DFT results

| crystal | space group | system | functional | remark | result | experiment |
|---|---|---|---|---|---|---|
| ordered Ba$_{0.5}$Ca$_{0.5}$S | No. 194 | Y replacing Ca (Y$_\text{Ca}$), 1 of 8 replaced | HSE | doubtful: it includes the strain energy of another functional's geometry | energy of substitution 0.28 eV | - |
| SrCa$_{2}$O$_{3}$(10$\bar{1}$0) surface | No. 164 | 6.0 Å slab | DFT-LDA | - | surface energy per unit area 2.24 J m-2 | - |
| MnAu4Ag | P4/mmm | (101) surface, 9.4 Å film | r²SCAN | not the ground state | theoretical energy gap 0.00 eV | - |
| Mg$_{4}$Ag$_{5}$Bi | No. 123 | Mn replacing Bi (Mn$_\text{Bi}$), 1 of 4 replaced | GGA-PBEsol | - | energy of substitution 0.68 eV | - |
| VSnO$_{4}$(110) surface | No. 109 | 13.9 Å slab | r²SCAN | - | WF 5.62 eV | - |
| Pb$_{2}$SnS$_{3}$(010) surface | No. 59 | 18.6 Å slab | HISS | - | theoretical minimum direct band gap 1.910 eV | - |
| Cr7Se8 | C2/m | neutral O interstitial, 30-atom cell | HSE | - | M$_{tot}$ per cell 7.007 μB; maximum local spin moment 3.541 μB | - |
| La3Se4 | I-43d | Ba substituting for La, 1 in 12 | MACE-MPA-0 (machine-learned potential) | - | energy of substitution 0.00 eV | - |
| Ca$_{2}$Pd$_{3}$AuSi$_{4}$ | No. 115 | Cu replacing Au (Cu$_\text{Au}$), 1 of 4 replaced | GGA-PBEsol | - | energy of substitution 0.24 eV | - |
| ordered In$_{0.5}$Ga$_{0.5}$P | No. 115 | - | r²SCAN | doubtful: the cell may not be fully relaxed | theoretical widest band gap in the vicinity of the Fermi level 1.464 eV; theoretical energy separation between the highest filled and lowest empty states 1.464 eV | In0.5Ga0.5P (phase not stated): band gap = 1.8 eV |
| ordered ZnSn$_{0.5}$Si$_{0.5}$N$_{2}$ | No. 82 | Fe replacing Sn (Fe$_\text{Sn}$), 1 of 5 replaced | DFT-LDA | - | M$_{tot}$ per cell 4 μB; maximum local spin moment 3.294 μB | - |
| BaAg$_{3}$In$_{4}$ | No. 123 | - | PET-OMAD-S (machine-learned potential) | - | elastic tensor component C$_{44}$ 16.62 GPa; VRH Poisson's ratio 0.365 | - |
| Sc$_{2}$RuGeSi(010) surface | No. 12 | 6.1 Å slab | HSE | doubtful: it includes the strain energy of another functional's geometry | surface energy per unit area 2.13 J m-2 | - |
| yttrium triiodide | No. 148 | two-dimensional (2D) nanosheet, 2L | HSE12s | - | theoretical energy gap 4.04 eV | - |
| Li$_{3}$LaAs$_{2}$ | - | (10$\bar{1}$0)-cut slab, thickness of about 11 Å, with substitution of the outermost Li by Na | HSE | - | IP 3.21 eV | - |
| YZrCo2 | P4/mmm | - | HSE | doubtful: it includes the strain energy of another functional's geometry | formation energy per atom -0.37 eV/atom | - |